1. V2ZnC (P63/mmc): r²SCAN crystallographic density D$_x$ 6.31 g/cm3, energy relative to competing phases 6 meV/atom, atomization energy per atom 5.04 eV per atom, DOS at E$_F$ 0.42 per eV per atom
2. double perovskite WMgLaNaO$_6$ (C2/m, #12): r²SCAN crystallographic density D$_x$ 6.44 g/cm3, energy relative to competing phases -22 meV/atom, atomization energy per atom 6.08 eV per atom
3. SnTl$_4$Se$_4$ (P2$_1$/c, #14): r2SCAN+rVV10 crystallographic density D$_x$ 7.54 g/cm3, energy relative to competing phases -24 meV/atom, atomization energy per atom 3.12 eV per atom; vs observed: density = 7.56 g/cm³ (monoclinic, calculated from X-ray cell, X-ray density)
4. Cd$_5$Li$_2$O$_5$ (P3m1, #156): r²SCAN crystallographic density D$_x$ 7.03 g/cm3, energy relative to competing phases 29 meV/atom, atomization energy per atom 3.20 eV per atom, DOS at E$_F$ 0.04 per eV per atom
5. WTa (Fd$\bar{3}$m, #227): r²SCAN crystallographic density D$_x$ 18.07 g/cm3, energy relative to competing phases 39 meV/atom, atomization energy per atom 8.03 eV per atom, DOS at E$_F$ 0.73 per eV per atom
6. Ni$_3$MnGe$_2$ (P6$_3$/mmc, #194): r²SCAN crystallographic density D$_x$ 8.41 g/cm3, energy relative to competing phases 29 meV/atom, atomization energy per atom 4.43 eV per atom, DOS at E$_F$ 0.56 per eV per atom
7. Ba5Bi3O11 (Amm2): r²SCAN crystallographic density D$_x$ 7.05 g/cm3, energy relative to competing phases 75 meV/atom, atomization energy per atom 4.64 eV per atom, DOS at E$_F$ 0.03 per eV per atom
8. AgGdTe$_2$ (P$\bar{4}$2$_1$m, #113): r2SCAN+rVV10 crystallographic density D$_x$ 7.25 g/cm3, energy relative to competing phases 1 meV/atom, atomization energy per atom 4.18 eV per atom; vs observed: AgGdTe2 (tetragonal, AgGdTe2 type): density = 7.02 g/cm³ (X-ray)
9. RbSc5Te8 (C2/m): r2SCAN+rVV10 crystallographic density D$_x$ 5.03 g/cm3, energy relative to competing phases -6 meV/atom, atomization energy per atom 4.46 eV per atom
10. ZnCa$_3$S$_4$ (P$\bar{4}$3m, #215): r²SCAN crystallographic density D$_x$ 2.34 g/cm3, energy relative to competing phases 301 meV/atom, atomization energy per atom 4.23 eV per atom
11. BeSnP2 (I-42d): r2SCAN+rVV10 crystallographic density D$_x$ 4.00 g/cm3, energy relative to competing phases 0 meV/atom, atomization energy per atom 3.91 eV per atom
12. PbSe (Cmcm): rev-vdW-DF2 crystallographic density D$_x$ 8.26 g/cm3, energy relative to competing phases 45 meV/atom; vs observed: PbSe (clausthalite, Fm-3m): density = 8.284 g/cm³ (single crystal)
13. WTe$_3$O$_{12}$ (R$\bar{3}$, #148): r2SCAN+rVV10 crystallographic density D$_x$ 6.84 g/cm3, energy relative to competing phases 8 meV/atom, atomization energy per atom 4.45 eV per atom
14. Rh$_3$PrB (Pm$\bar{3}$m, #221): r²SCAN crystallographic density D$_x$ 9.98 g/cm3, energy relative to competing phases -48 meV/atom, DOS at E$_F$ 0.55 per eV per atom
15. Zn$_2$Cu$_9$Sr (I4$_1$/amd, #141): r²SCAN crystallographic density D$_x$ 7.79 g/cm3, energy relative to competing phases 29 meV/atom, atomization energy per atom 3.37 eV per atom, DOS at E$_F$ 0.32 per eV per atom
16. BeCd$_4$S$_5$ (I$\bar{4}$, #82): r2SCAN+rVV10 crystallographic density D$_x$ 4.60 g/cm3, energy relative to competing phases 21 meV/atom, atomization energy per atom 3.30 eV per atom
17. C3A (I4/mmm, #139): r²SCAN crystallographic density D$_x$ 3.56 g/cm3, energy relative to competing phases 42 meV/atom, atomization energy per atom 6.02 eV per atom; vs observed: Ca3Al2O6 (Pa-3): density = 3.04 g/cm³ (293 K)
18. GaGe$_3$C$_3$N (Pm, #6): r²SCAN crystallographic density D$_x$ 5.92 g/cm3, energy relative to competing phases 329 meV/atom, atomization energy per atom 5.09 eV per atom
19. Ga$_2$TeSe$_2$ (Cc, #9): rev-vdW-DF2 crystallographic density D$_x$ 5.22 g/cm3, energy relative to competing phases 15 meV/atom
20. Ho$_3$LiGe$_2$O$_8$F$_2$ (C2/c, #15): HSE crystallographic density D$_x$ 6.92 g/cm3, energy relative to competing phases 2 meV/atom
21. delafossite silver gallate (R$\bar{3}$m, #166): r²SCAN crystallographic density D$_x$ 7.27 g/cm3, energy relative to competing phases -63 meV/atom, atomization energy per atom 4.27 eV per atom
22. ordered Hg$_{0.2}$Cd$_{0.8}$S (R3m, #160): r2SCAN+rVV10 crystallographic density D$_x$ 5.35 g/cm3, energy relative to competing phases 12 meV/atom, atomization energy per atom 2.81 eV per atom; vs observed: Hg0.2Cd0.8S (phase not stated): density = 5.492 g/cm³ (orthorhombic, X-ray density from lattice parameters)
23. GaZr$_4$Ge$_7$ (Pmm2, #25): r²SCAN crystallographic density D$_x$ 7.18 g/cm3, energy relative to competing phases -7 meV/atom, atomization energy per atom 5.03 eV per atom, DOS at E$_F$ 0.23 per eV per atom
24. zinc-blende BeS (F-43m): r2SCAN+rVV10 crystallographic density D$_x$ 2.38 g/cm3, energy relative to competing phases -1237 meV/atom, atomization energy per atom 4.72 eV per atom; vs observed: density = 2.36 g/cm³ (cubic, 298 K), cohesive energy = 200.8 kcal/mol (zincblende)